Simulation summary

With r2SCAN, we obtain for Co on In's site in wurtzite InN in P63mc an unpaired-electron count n_unp at a net charge of +2 of 0.0, an unpaired-electron count n_unp at a net charge of +1 of 5 and a Co site-projected magnetic moment inside the PAW augmentation sphere, defect charge +1 of 2.97 Bohr magnetons.